DFT results

NbNi2Ir (Pmmn, no. 59), 193Ir Mössbauer spectroscopy
functional: r²SCAN
QS(Ir): 2.57 mm/s
principal EFG component V_zz at the Ir site: 16.4 ×10²¹ V/m²
Ir quadrupolar asymmetry parameter η_Q: 0.28

IrAs3 (Im-3), at 600 K
functional: r²SCAN
upper cut-off frequency enclosing 50% of the integrated spectral thermal conductivity κ(ω): 55 1/cm
upper cut-off frequency enclosing 90% of the integrated spectral thermal conductivity κ(ω): 120 1/cm

CdGa4Sb4Se (R3m, no. 160), manganese substitutional on gallium (MnGa), 3a site at x = 0, y = 0, z = 0.4, growth conditions giving the lowest defect formation energy
functional: r2SCAN+rVV10 with HSE06 band edges
remark: further charges may be stable
energy of defect formation with the Fermi level at the gap centre: 0.43 eV

CaSn5Te6 (C2/m, no. 12), calculated at 300 K
functional: r2SCAN+rVV10
a-axis lattice thermal conductivity: 1.0 W m⁻¹ K⁻¹
κ_ph ∥ b: 1.0 W m⁻¹ K⁻¹
phonon thermal conductivity parallel to c: 1.1 W m⁻¹ K⁻¹

La3Rh2Pt7 (R-3m)
functional: r²SCAN
principal EFG component V_zz at the Rh site: -0.03 ×10²¹ V/m²

SiC (P63mc), Bi migration by the vacancy mechanism, 4H, on Si's site, paired with a vacancy of Si, charge +1, unpaired electrons: 2
functional: r²SCAN
energy barrier for migration within the (0 0 1) plane: 6.50 eV
upper bound on the 3D migration barrier: 7.23 eV

P-4m2 InGaP2(001) [zincblende (100)] grown on I-42d MgGeP2(001)
functional: r2SCAN+rVV10 with dielectric-dependent hybrid r2SCAN band edges
remark: not checked against measurements
conduction band lineup (InGaP2 measured from MgGeP2): -0.02 eV

TiCrB4 (P6/mmm, no. 191)
functional: r2SCAN + spin-orbit coupling
μ_orb of Cr (spins ∥ c): -0.018 Bohr magnetons
m_L(Cr) with spins along the a direction: -0.017 Bohr magnetons

Ag2Au4In (I4/mmm, no. 139)
functional: r²SCAN
principal EFG component V_zz at the Au site: -10.0 ×10²¹ V/m²
Au quadrupolar asymmetry parameter η_Q: 0.74
absolute value of the nuclear quadrupole coupling constant of gold: 132 MHz
highest ν_NQR(Au): 72.0 MHz

YMg2ZrAu4 (P4/mmm, no. 123), 197Au Mössbauer spectroscopy
functional: r²SCAN
QS(Au): 0.57 mm/s
principal EFG component V_zz at the Au site: 4.83 ×10²¹ V/m²
Au quadrupolar asymmetry parameter η_Q: 0.82

PbMo6S8 (R-3, no. 148)
functional: r²SCAN
magnetic moment: 0.00 μB/atom

BaPdPtBi2 (P2_1/m, no. 11)
functional: r2SCAN+rVV10
Ba quadrupolar asymmetry parameter η_Q: 0.20

Fe2As3 (R-3c)
functional: r2SCAN + spin-orbit coupling
magnetocrystalline anisotropy constant: -0.75 MJ/m³
anisotropy energy E_ani: -0.19 meV per magnetic atom

La12RuIr6 (R-3, no. 148), 193Ir Mössbauer spectroscopy
functional: r²SCAN
QS(Ir): -3.70 mm/s
principal EFG component V_zz at the Ir site: -22.2 ×10²¹ V/m²
Ir quadrupolar asymmetry parameter η_Q: 0.71

GdPtSi (I4_1md, no. 109)
functional: r²SCAN
principal EFG component V_zz at the Pt site: 36.4 ×10²¹ V/m²
Pt quadrupolar asymmetry parameter η_Q: 0.11

La6Ir2Pt (P-31m), 193Ir Mössbauer spectrum
functional: r²SCAN
QS(Ir): -0.44 mm/s
principal EFG component V_zz at the Ir site: -2.82 ×10²¹ V/m²
Ir quadrupolar asymmetry parameter η_Q: 0.00

ZnS (P3m1, no. 156), electron transport
functional: r2SCAN + spin-orbit coupling
900 K Seebeck coefficient when doped to 1e+18 carriers per cubic centimeter: -431 μV K⁻¹
900 K Seebeck coefficient when doped to 1e+20 carriers per cubic centimeter: -86 μV K⁻¹

Rb3Li2AuF9 (P-3m1)
functional: r²SCAN
principal EFG component V_zz at the Au site: 33.0 ×10²¹ V/m²
Au quadrupolar asymmetry parameter η_Q: 0.01

RbInH2 (Pnma, no. 62)
functional: r2SCAN shifted to the HSE06 gap
α at 589 nm (direct transitions only): 23 per μm

ScAuGa2 (Cmcm, no. 63), 197Au Mössbauer spectroscopy
functional: r²SCAN
QS(Au): 1.02 mm/s
principal EFG component V_zz at the Au site: 9.14 ×10²¹ V/m²
Au quadrupolar asymmetry parameter η_Q: 0.58

TlAg2CaF8 (P2/m, no. 10)
functional: r²SCAN
D_sw: 120 meV Å²
magnetic exchange stiffness (A_ex): 0.29 pJ/m

BaFe(AsO4)2 (C2/m, no. 12)
functional: r2SCAN + spin-orbit coupling
orbital magnetic moment of iron with spins along [−0.10 0.04 1]: 0.004 Bohr magnetons
orbital magnetic moment of iron with spins along [−0.01 1 −0.02]: 0.002 Bohr magnetons

Zn2Ni3O8 (C2/m, no. 12), holes
functional: HSE06 + spin-orbit coupling
max. power factor/τ (T = 300 K): 16 ×10¹⁰ W/(m K² s)
max. power factor/τ (T = 600 K): 26 ×10¹⁰ W/(m K² s)
max. power factor/τ (T = 900 K): 27 ×10¹⁰ W/(m K² s)

HfFeGa5 (P4/mmm, no. 123)
functional: r2SCAN + spin-orbit coupling
magnetocrystalline anisotropy constant: -0.78 MJ/m³
anisotropy energy E_ani: -0.55 meV per magnetic atom